Calculated properties

MgO (space group Fm-3m), interstitial Pd
functional: DD-RSH-CAM
d_min(Pd–O), q = +3: 1.89 Å
d_min(Pd–O), q = +2: 1.89 Å
d_min(Pd–O), q = +1: 1.94 Å
d_min(Pd–O), q = 0: 1.96 Å
d_min(Pd–O), q = -1: 2.22 Å

rutile TiO2 (space group P42/mnm), interstitial Pd
functional: HSE
d_min(Pd–O), q = +4: 1.92 Å
d_min(Pd–O), q = +3: 1.92 Å
d_min(Pd–O), q = +2: 1.94 Å
d_min(Pd–O), q = +1: 2.00 Å
d_min(Pd–O), q = 0: 2.10 Å

rutile SnO2 (space group P42/mnm), interstitial Pd
functional: r²SCAN
d_min(Pd–O), q = +4: 1.95 Å
d_min(Pd–O), q = +3: 1.95 Å
d_min(Pd–O), q = +2: 1.97 Å
d_min(Pd–O), q = +1: 2.04 Å

ferroelectric orthorhombic ZrO2, substitutional palladium on the zirconium site
functional: HSE
d_min(Pd–O), q = +2: 1.92 Å
off-center distance of the Pd dopant, charge state +2: 0.53 Å
d_min(Pd–O), q = +1: 1.94 Å
off-center distance of the Pd dopant, charge state +1: 0.40 Å
d_min(Pd–O), q = 0: 1.96 Å
off-center distance of the Pd dopant, charge state 0: 0.35 Å

alpha-Ga2O3 (space group R-3c), Pd on Ga's site
functional: HSE
remark: this charge state isn't settled
d_min(Pd–O), q = -1: 2.10 Å
off-center distance of the Pd dopant, charge state -1: 0.00 Å

PbZrO3 (space group Pbam), interstitial Pd
functional: HSE
remark: this charge state isn't settled
d_min(Pd–O), q = -4: 2.28 Å

alpha-Al2O3 (space group No. 167), substitutional palladium on the aluminum site
functional: r²SCAN
d_min(Pd–O), q = +1: 1.98 Å
off-center distance of the Pd dopant, charge state +1: 0.08 Å
d_min(Pd–O), q = 0: 1.98 Å
off-center distance of the Pd dopant, charge state 0: 0.02 Å
d_min(Pd–O), q = -1: 2.07 Å
off-center distance of the Pd dopant, charge state -1: 0.07 Å

α-quartz SiO2, substitutional palladium on the silicon site
functional: r²SCAN
d_min(Pd–O), q = -3: 2.06 Å
off-center distance of the Pd dopant, charge state -3: 0.59 Å
d_min(Pd–O), q = -4: 2.07 Å
off-center distance of the Pd dopant, charge state -4: 0.91 Å

bixbyite In2O3, palladium interstitial
functional: DD-RSH-CAM
d_min(Pd–O), q = +4: 1.99 Å
d_min(Pd–O), q = +3: 2.01 Å
d_min(Pd–O), q = +2: 2.20 Å
d_min(Pd–O), q = +1: 2.22 Å
d_min(Pd–O), q = 0: 2.04 Å

wurtzite ZnO (space group No. 186), palladium interstitial
functional: DD-RSH-CAM
d_min(Pd–O), q = +4: 1.95 Å
d_min(Pd–O), q = +3: 1.97 Å
d_min(Pd–O), q = +2: 2.10 Å
d_min(Pd–O), q = +1: 1.98 Å
d_min(Pd–O), q = 0: 2.00 Å

baddeleyite-type HfO2, palladium interstitial
functional: HSE
remark: this charge state isn't settled
d_min(Pd–O), q = +3: 1.96 Å
d_min(Pd–O), q = +2: 1.98 Å
d_min(Pd–O), q = +1: 2.10 Å
d_min(Pd–O), q = 0: 2.07 Å
d_min(Pd–O), q = -2: 2.13 Å